Simulation summary

IrZn6 (space group Cmmm) | DFT (r2SCAN) | nearest-neighbour Ir–Zn distance 2.57 angstrom | distance between nearest zinc atoms 2.58 angstrom
AgLa4Pd12 (space group Im-3m) | DFT (r2SCAN) | nearest-neighbour Pd–Ag distance 2.63 angstrom | distance between nearest palladium atoms 2.75 angstrom | nearest-neighbour La–Pd distance 3.06 angstrom
F8Pu2Ti (space group C2/m) | r2SCAN+U | nearest-neighbour Ti–F distance 1.98 angstrom | nearest-neighbour Pu–F distance 2.28 angstrom
C6H16O4SSn (space group P-1) | r2SCAN+rVV10 | nearest-neighbour H–C distance 1.09 angstrom | nearest-neighbour C–O distance 1.43 angstrom | nearest-neighbour O–S distance 1.45 angstrom | nearest-neighbour Sn–C distance 2.11 angstrom
Al4Ru5Sn (space group P4/mmm) | DFT (r2SCAN) | nearest-neighbour Ru–Al distance 2.59 angstrom | nearest-neighbour Ru–Sn distance 2.70 angstrom
OsTa5Tc4 (space group P4/mmm) | DFT (r2SCAN) | nearest-neighbour Ta–Tc distance 2.71 angstrom | nearest-neighbour Ta–Os distance 2.77 angstrom
Ba4MnTaO8 (space group Cmmm) | r2SCAN+U | nearest-neighbour Mn–O distance 1.94 angstrom | nearest-neighbour Ta–O distance 1.98 angstrom | nearest-neighbour Ba–O distance 2.67 angstrom
La3Cu2Ga (space group Cmmm) | DFT (r2SCAN) | nearest-neighbour La–Cu distance 3.10 angstrom | nearest-neighbour La–Ga distance 3.20 angstrom
Cr5V4 (space group I4/mmm) | DFT (r2SCAN) | nearest-neighbour V–Cr distance 2.53 angstrom | distance between nearest chromium atoms 2.55 angstrom
CdKLaO3 (space group P2_1/m) | DFT (r2SCAN) | nearest-neighbour Cd–O distance 2.36 angstrom | nearest-neighbour La–O distance 2.41 angstrom | nearest-neighbour K–O distance 2.64 angstrom
N3NbYZr (space group P2_1/m) | DFT (r2SCAN) | nearest-neighbour Nb–N distance 2.17 angstrom | nearest-neighbour Zr–N distance 2.23 angstrom | nearest-neighbour Y–N distance 2.36 angstrom
CsPt2S3 (space group R-3m) | r2SCAN+rVV10 | nearest-neighbour Pt–S distance 2.34 angstrom | nearest-neighbour Cs–Pt distance 3.56 angstrom
La3Pd4Sn4 (space group Immm) | DFT (r2SCAN) | nearest-neighbour Pd–Sn distance 2.74 angstrom | nearest-neighbour La–Pd distance 3.17 angstrom
CuGa5 (space group P2_1/m) | DFT (r2SCAN) | nearest-neighbour Cu–Ga distance 2.46 angstrom | distance between nearest gallium atoms 2.54 angstrom
Rb3Pb2NpTe6 (space group C2/m) | r2SCAN+rVV10 | nearest-neighbour Np–Te distance 3.05 angstrom | nearest-neighbour Pb–Te distance 3.22 angstrom | nearest-neighbour Rb–Te distance 3.60 angstrom
CuRhZn2 (space group P4/mmm) | DFT (r2SCAN) | nearest-neighbour Cu–Zn distance 2.60 angstrom | nearest-neighbour Rh–Zn distance 2.60 angstrom
Al3Ni4Y2 (space group Cmce) | DFT (r2SCAN) | nearest-neighbour Ni–Al distance 2.44 angstrom | nearest-neighbour Y–Ni distance 2.73 angstrom
BaIn2Sr (space group Fm-3m) | DFT (r2SCAN) | nearest-neighbour Ba–In distance 3.61 angstrom | nearest-neighbour Sr–In distance 3.61 angstrom
CN2OTi4 (space group P2/m) | DFT (r2SCAN) | nearest-neighbour Ti–N distance 2.06 angstrom | nearest-neighbour Ti–C distance 2.12 angstrom | nearest-neighbour Ti–O distance 2.20 angstrom
Ce2PuRb2S6 (space group C2/m) | r2SCAN+rVV10 | nearest-neighbour Pu–S distance 2.77 angstrom | nearest-neighbour Ce–S distance 2.79 angstrom | nearest-neighbour Rb–S distance 3.36 angstrom
AgInTe3U (space group Cmcm) | r2SCAN+rVV10 | nearest-neighbour Ag–Te distance 2.77 angstrom | nearest-neighbour U–Te distance 3.08 angstrom | nearest-neighbour In–Te distance 3.41 angstrom
NaRbTe2Zn (space group C2/c) | r2SCAN+rVV10 | nearest-neighbour Zn–Te distance 2.66 angstrom | nearest-neighbour Na–Te distance 3.02 angstrom | nearest-neighbour Rb–Te distance 3.63 angstrom
AuCoLa4 (space group C2/c) | DFT (r2SCAN) | nearest-neighbour La–Co distance 2.56 angstrom | nearest-neighbour La–Au distance 3.13 angstrom
Pd2Zn3In (space group P6/mmm) | DFT (r2SCAN) | distance between nearest zinc atoms 2.54 angstrom | nearest-neighbour Pd–Zn distance 2.62 angstrom | nearest-neighbour Pd–In distance 2.93 angstrom
Ag2CdSnSe4 (space group Pm) | r2SCAN+rVV10 | nearest-neighbour Sn–Se distance 2.52 angstrom | nearest-neighbour Ag–Se distance 2.57 angstrom | nearest-neighbour Cd–Se distance 2.57 angstrom
PuGeOSe2 (space group P21/m) | DFT (r2SCAN) | nearest-neighbour Pu–O distance 2.31 angstrom | nearest-neighbour Ge–Se distance 2.60 angstrom
AlCaLaZn (space group F-43m) | DFT (r2SCAN) | nearest-neighbour Ca–Al distance 3.25 angstrom | nearest-neighbour Ca–Zn distance 3.25 angstrom | nearest-neighbour La–Zn distance 3.25 angstrom
Zr3TiSb2 (space group Immm) | DFT (r2SCAN) | nearest-neighbour Zr–Ti distance 2.89 angstrom | nearest-neighbour Ti–Sb distance 2.90 angstrom | nearest-neighbour Zr–Sb distance 2.95 angstrom
Fe2Ni6Au (space group C2/m) | DFT (r2SCAN) | distance between nearest nickel atoms 2.41 angstrom | nearest-neighbour Fe–Ni distance 2.43 angstrom | nearest-neighbour Ni–Au distance 2.57 angstrom
FeCoGa (space group P-3m1) | DFT (r2SCAN) | nearest-neighbour Co–Ga distance 2.43 angstrom | distance between nearest iron atoms 2.48 angstrom
MgPd4Zn3 (space group P4/mmm) | DFT (r2SCAN) | nearest-neighbour Pd–Zn distance 2.63 angstrom | nearest-neighbour Mg–Pd distance 2.69 angstrom
Cu2SiSr (space group R-3m) | DFT (r2SCAN) | nearest-neighbour Cu–Si distance 2.41 angstrom | nearest-neighbour Sr–Cu distance 3.00 angstrom